amorphous InGaZnO4 quenched at 3 K/ps, In atom (bonded to 5 O; to 6 O without the defect; 2.53 Å from the defect) at an O vacancy (charge 0; the missing O was bonded to 1 In, 1 Ga and 2 Zn; nearest metals Ga at 1.6 Å, Zn at 1.9 Å, Zn at 2.5 Å, In at 2.5 Å and Ga at 3.5 Å) by r²SCAN (remark: not checked against measurements; a learned potential made the glass; with the core hole its sign may differ) → ΔEB(In 1s, initial state) with respect to the pristine-film In average 0.77 eV, change in the atom's initial-state In 1s binding energy on introducing the defect 0.23 eV